{"compound": "amorphous phase of In-Ga-Zn-O with 1:3:2 cation stoichiometry", "system": "Ga atom (bonded to 5 O; to 4 O without the defect; 3.48 Å from the defect) at interstitial H (charge +1; as a hydroxyl; nearest metals Zn at 2.5 Å, In at 2.5 Å, Ga at 2.5 Å, Zn at 2.6 Å and In at 2.7 Å)", "method": "LAK on r2SCAN geometries", "remark": "such values missed their lab check; a learned potential made the glass", "⁷¹Ga QCC (C_Q) [MHz]": 6.5}
{"compound": "Ru2Si", "space_group": "Pnma", "system": "Ru_i defect, after kicking one silicon atom out of its site", "method": "RPBE + dilute-defect thermodynamics", "remark": "not checked against measurements; may depend on the cell's size", "low-temperature effective formation energy at exact stoichiometry [eV]": 3.37}
{"compound": "SnO2 (P42/mnm) with W on 4.17% of the Sn sites (1.1×10²¹ cm⁻³)", "system": "periodic array of neutral dopants, at the undoped r2SCAN lattice, no spin-orbit coupling", "method": "r2SCAN", "remark": "not checked against measurements", "computed host E_g without dopants [eV]": 1.787}
{"compound": "amorphous InGaZnO4 (cooled at 270 K/ps)", "system": "O atom (bonded to 2 Ga and 1 Zn at 1.83 to 2.00 Å), defect-free, quenched sample 7", "method": "r2SCAN", "remark": "such values missed their lab check; a learned potential made the glass", "¹⁷O QCC (C_Q) [MHz]": 5.65, "quadrupole asymmetry parameter η": 0.77}
{"compound": "amorphous Si3N4 with 4.3 NH2 and 4.3 NH per nm²", "system": "reaction N-H* + Hf(OiPr)4 → N-Hf(OiPr)3* + iPrOH (Hf(OiPr)4 = tetraisopropoxohafnium) at a full inhibitor layer of acetic acid (bound by AcOH + NH2* → C2H3O2* + NH3; 4.3 per nm²), 1.16 nm² cell, gas at 10 Pa", "method": "transition-state theory on rev-vdW-DF2//r2SCAN+rVV10", "remark": "not checked against measurements; crowded by its periodic images; its edge-sharing tetrahedra may be unusually reactive; one patch of a glass that a learned potential made; the slab has a lower form; with estimated vibrations", "log10 of the net turnover frequency in s⁻¹ at 150 °C, neglecting competing reactions": -17.2, "log10 of the net turnover frequency in s⁻¹ at 250 °C, neglecting competing reactions": -15.3, "log10 of the net turnover frequency in s⁻¹ at 350 °C, neglecting competing reactions": -13.9}
{"compound": "amorphous phase of In-Ga-Zn-O with 1:1:4 cation stoichiometry", "system": "In atom (bonded to 5 O; to 6 O without the defect; 2.55 Å from the defect) at an O vacancy (charge +2; the missing O was bonded to 1 In and 3 Zn; nearest metals Zn at 2.4 Å, Zn at 2.4 Å, Zn at 2.4 Å, In at 2.6 Å and Zn at 3.1 Å)", "method": "r2SCAN", "remark": "not checked against measurements; a learned potential made the glass; includes a lasting rearrangement of the glass; without the cell's charged background, about 0.2 eV higher per unit of positive charge; with the core hole its sign may differ", "initial-state In 1s binding energy relative to the average for indium in the defect-free film [eV]": 0.59, "change in the atom's initial-state In 1s binding energy on introducing the defect [eV]": 0.49}
{"compound": "organosilicate glass (SiCOH) in porous form (methyl:Si = 2:3, cell formula Si27C18O45H54)", "system": "reaction Si-O + H2 → Si-H + H-O of one molecule with one Si-O bond, attacked Si centre linked to 3 O and 1 C, at one 1.64 Å bond selected for a low-lying TS and product, leaving O shared by 2 Si at an angle of 128°", "method": "transition-state theory on r2SCAN+rVV10", "remark": "not checked against measurements; the glass is a bond-switching model; no tunnelling or back reaction", "log₁₀(k_0/s⁻¹) at 25 °C, with the zero-point term absorbed into the prefactor k_0": 12.0, "log10 of the reaction rate constant k in s⁻¹ at 400 °C, starting from the molecular precursor state beside the bond": -6.4, "log10 of the reaction rate per bond in s⁻¹ at 400 °C, in equilibrium with the gas at 1 bar": -12.4, "log₁₀(k_0/s⁻¹) at 400 °C, with the zero-point term absorbed into the prefactor k_0": 11.8, "log10 of the reaction rate constant k in s⁻¹ at 900 °C, starting from the molecular precursor state beside the bond": 1.2, "log10 of the reaction rate per bond in s⁻¹ at 900 °C, in equilibrium with the gas at 1 bar": -4.3}
{"compound": "gas-phase reaction HfI4 + Si(OH)(CH3)(OSiH3)2 → Hf(OSi(CH3)(OSiH3)2)I3 + HI", "system": "second reactant: a molecular model of a silanol beside a methyl; surface modeled: a low-k organosilicate", "method": "ωB97M-V//ωB97X-D3(BJ)", "remark": "not checked against measurements", "reaction enthalpy ΔH_r (298 K) [kJ/mol]": -46.8, "reaction Gibbs energy Δ_rG at 100 °C and 1 bar [kJ/mol]": -31.5, "reaction Gibbs energy Δ_rG at 200 °C and 1 bar [kJ/mol]": -27.3, "reaction Gibbs energy Δ_rG at 300 °C and 1 bar [kJ/mol]": -23.0, "reaction Gibbs energy Δ_rG at 400 °C and 1 bar [kJ/mol]": -18.9}
{"compound": "non-crystalline Al2O3 with 7.2 surface OH groups per square nanometer", "system": "reaction O-H* + Si(nBu)(OH)3 → O-Si(nBu)(OH)2* + H2O (Si(nBu)(OH)3 = butyltrihydroxysilane), supercell area of 1.11 nm²", "method": "r2SCAN+rVV10", "remark": "not checked against measurements; one patch of a glass that a learned potential made; the slab has a lower form", "energy of the adsorbed products relative to the separated reactants [eV]": -1.56, "reaction energy to the fully separated products, referenced to the separated reactants [eV]": -0.79, "desorption energy of the gaseous by-product [eV]": 0.77}
{"compound": "an N dangling bond (backed by three Ga) near the interface of Al2SiO5 on GaN(0001)", "system": "1.1 Å into the GaN from interface 2, the N face, (000-1), of GaN against Al2SiO5, total charge +1, reaction: among the atoms of N-H + H on an anion, a step that breaks N-H, Al-O, O-H, O-Al, Al-O and Al-O and forms N-H, Al-O, O-Al, Al-O, O-Al and O-H", "method": "HSE06", "remark": "one path at one site in one model; a more direct path may be much lower; an end point may not be fully relaxed; more than one step, with one saddle converged; not checked against measurements", "reverse activation energy [eV]": 2.53}
{"compound": "α-cristobalite SiO2(101) with 4.9 single silanols per nm²", "system": "band of the antisymmetric C-H stretch of CH3 bonded to C (12 modes per cell) at the reacting site after the step O-H* + Mo(NtBu)2(NMe2)2 → O-Mo(NtBu)2(NMe2)* + HNMe2, 1.6 nm² cell", "method": "rev-vdW-DF2", "remark": "not checked against measurements; the product may have lower forms", "IR intensity per cell from the dynamic dipole normal to the surface [km/mol]": 39}
{"compound": "gaseous Mn2(CO)10", "system": "name: dimanganese decacarbonyl", "method": "B2GP-PLYP-D3(BJ)//ωB97X-D3(BJ)", "remark": "not checked against measurements; the double hybrid and the other functionals disagree", "vertical ionization potential [eV]": 9.20, "adiabatic ionisation potential (AIP) for forming the rearranged cation [eV]": 9.14}
{"compound": "the reaction CO2* → CO* + O* on Ru/Si-terminated CsCl-type RuSi(110)", "method": "harmonic transition-state theory on RPBE//rev-vdW-DF2", "log₁₀ of the forward rate constant k_f (s⁻¹) at 200 °C": 2.5, "log₁₀ of the forward rate constant k_f (s⁻¹) at 300 °C": 3.9, "log₁₀ of the forward rate constant k_f (s⁻¹) at 400 °C": 4.9, "log10 k_b (s⁻¹ per site, unit coverages) at 300 °C": 1.1, "log10 of the reaction probability per incident gas molecule at 300 °C": -10.8}
{"compound": "isolated neutral Ar–Kr diatomic system", "system": "ΔE = E_pair − ΣE_atom, lowest electronic state identified", "method": "scalar-relativistic MP2", "remark": "the same calculation in r2SCAN missed its lab check on noble gases' repulsion below 80 eV", "pair potential V(r) at r = 0.4 Å [eV]": 2359.2, "pair potential V(r) at r = 0.45 Å [eV]": 1719.7, "pair potential V(r) at r = 0.5 Å [eV]": 1248.4, "pair potential V(r) at r = 0.6 Å [eV]": 711.2, "pair potential V(r) at r = 0.7 Å [eV]": 445.3, "pair potential V(r) at r = 0.8 Å [eV]": 295.5}
{"compound": "reaction Ta(N(CH3)2)4(NH2)* → Ta(HN(CH3)2)(N(CH3)2)3(NH)* on N-terminated ε-TaN(10-11)", "method": "harmonic transition-state theory on optB88-vdW//rev-vdW-DF2", "remark": "the same calculation in rev-vdW-DF2 missed its lab check on barriers", "log₁₀ of the forward rate constant k_f (s⁻¹) at 200 °C": 2.4, "log₁₀ of the forward rate constant k_f (s⁻¹) at 300 °C": 4.1, "log₁₀ of the forward rate constant k_f (s⁻¹) at 400 °C": 5.3, "lg(k_rev/s⁻¹) at 300 °C": 0.6}
{"compound": "loss of one O atom from adsorbed WOBr to the W(110) surface, leaving WBr* and O*", "method": "harmonic transition-state theory on rev-vdW-DF2", "remark": "this method missed its lab check on barriers; further bonds break past the saddle", "log₁₀ of the forward rate constant k_f (s⁻¹) at 200 °C": 1.5, "log₁₀ of the forward rate constant k_f (s⁻¹) at 300 °C": 3.4, "log₁₀ of the forward rate constant k_f (s⁻¹) at 400 °C": 4.8, "log10 k_b (s⁻¹ per site, unit coverages) at 300 °C": 4.2}